DFT results

Formula	Symmetry	Case	Theory	Remark	Substitution energy [eV]
La₅Sn₃O	P6₃/mcm, no. 193	Si_Sn center, 1 in 12	DFT-PBEsol	-	0.40
MnGa	R3̄m, no. 166	Cr_Mn center (site 1 of 3), 1 in 13	DFT-r2SCAN	doubtful	-0.45
La₃NbO₇	C222₁, no. 20	Sn_Nb center, 1 in 4	DFT-PBEsol	doubtful	5.77
SnMoSe₄	-	Te_Se center (next to 2 Mo and 1 Sn) in a sheet, 1 in 24	optB86b-vdW	doubtful: it includes the strain energy of another functional's geometry	0.45
Ba₃Mg₂Al₇	R3̄m, no. 166	Cd_Al center (6-fold site), 1 in 28	DFT-PBEsol	-	0.06
Bi₂GeO₅	Cm, no. 8	As_O center (site 3 of 4), 1 in 20	DFT-PBEsol	-	4.71
trirutile NiTa₂O₆	-	Sc_Ta center, 1 in 8	DFT (LDA)	doubtful: it includes the strain energy of another functional's geometry	0.85
WC-type ZrTe	-	Cd_Zr center, 1 in 18	DFT-r2SCAN	-	2.81
Ru₂B₃	P6₃/mmc, no. 194	Cl_B center (6-fold site), 1 in 24	DFT-r2SCAN	-	5.72
Ir₂Zn₂Ga	P4/mbm, no. 127	Al_Zn center, 1 in 12	r2SCAN+SOC	doubtful: it includes the strain energy of another functional's geometry	-0.75
L11 PtCu	R-3m	Ge substituting for Pt, 1 in 16	r2SCAN+SOC	doubtful: it includes the strain energy of another functional's geometry	0.50
Ti₂RhCuAl₈	P4/mmm, no. 123	Hg_Al center (next to 5 Al, 2 Rh and 2 Ti), 1 in 16	DFT-HSE06	-	0.58